First-principles data

| Compound | Space group | System | Method | Remark | Result |
|---|---|---|---|---|---|
| C6Mo3Si2Ti | P3m1, #156 | - | GAM | - | density of electronic states g(E) within roughly 0.4 eV on either side of the Fermi level 0.455 states/eV per atom |
| Au3Rh4Y6Zn3 | Amm2, #38 | - | DFT (PBEsol) | - | density of electronic states g(E) within roughly 0.4 eV on either side of the Fermi level 0.657 states/eV per atom; enthalpy of mixing ΔH_mix from the P-62m end members Y3Rh2Au3 and Y3Rh2Zn3 -11.65 meV/atom |
| FeHfO9RuSr3 | P3m1, #156 | - | DFT (LDA) | - | density of electronic states g(E) within roughly 0.4 eV on either side of the Fermi level 0.368 states/eV per atom; degree of spin polarisation around EF -8.63 %; maximum local spin moment 1.503 μB |
| Ca2CuGe2 | C2/m, #12 | - | DFT (r2SCAN) | - | density of electronic states g(E) within roughly 0.4 eV on either side of the Fermi level 0.319 states/eV per atom |
| TaPt14Cu | P4/mmm | - | r²SCAN+SOC | - | density of electronic states g(E) within roughly 0.4 eV on either side of the Fermi level 0.965 states/eV per atom |
| MnO8Sb2Sn | Cmmm, #65 | neutral Sb vacancy (VSb), 24-atom host supercell | WC | not the ground state | density of electronic states g(E) within roughly 0.4 eV on either side of the Fermi level 0.261 states/eV per atom; degree of spin polarisation around EF 72.35 %; M_tot per cell 5.03 μB; maximum local spin moment 2.577 μB |
| Zr3Zn3N | Fd-3m | Li substituting for Zn (6-fold site), 1 in 12 | HSE12s | - | density of electronic states g(E) within roughly 0.4 eV on either side of the Fermi level 0.608 states/eV per atom |
| Pd6NiAg | P4/mmm | neutral Ag vacancy, 32-atom cell | hybrid DFT (HSE06) | - | density of electronic states g(E) within roughly 0.4 eV on either side of the Fermi level 0.461 states/eV per atom; degree of spin polarisation around EF -53.18 %; M_tot per cell 13.43 μB; maximum local spin moment 1.495 μB |
| Al6Ba5 | P-6m2, #187 | - | DFT (r2SCAN) | - | density of electronic states g(E) within roughly 0.4 eV on either side of the Fermi level 0.637 states/eV per atom |
| Ga2GePd8 | Immm, #71 | - | r²SCAN-L | - | density of electronic states g(E) within roughly 0.4 eV on either side of the Fermi level 0.429 states/eV per atom |
| HfN | P-62m | - | v2-sregTM | - | density of electronic states g(E) within roughly 0.4 eV on either side of the Fermi level 0.510 states/eV per atom |
| Ag3Al7GeY3 | P-1, #2 | intermediate pair | hybrid DFT (HSE06) | - | density of electronic states g(E) within roughly 0.4 eV on either side of the Fermi level 0.333 states/eV per atom |
| C54 TiSi2 | Fddd | Ge substituting for Si, 1 in 24 | DFT (PBEsol) | - | density of electronic states g(E) within roughly 0.4 eV on either side of the Fermi level 0.370 states/eV per atom |
| Ag10BaZn2 | P-1, #2 | neutral interstitial H (H_i), 26-atom host supercell | optB86b-vdW | - | density of electronic states g(E) within roughly 0.4 eV on either side of the Fermi level 0.309 states/eV per atom |
| MgO8Rh3Zn2 | R-3m, #166 | - | SCAN+rVV10 | - | density of electronic states g(E) within roughly 0.4 eV on either side of the Fermi level 0.415 states/eV per atom |
| Au3Ga4IrLa2 | C222, #21 | - | DFT (r2SCAN) | - | density of electronic states g(E) within roughly 0.4 eV on either side of the Fermi level 0.524 states/eV per atom |